First-principles data

In2Al3GaP3As3 (P1)
functional: PET-OMAD-S+D3(BJ) (machine-learned potential)
formation energy referenced to the P1 phases of In2Ga4P3As3 and In2Al4P3As3: 4.172 meV/atom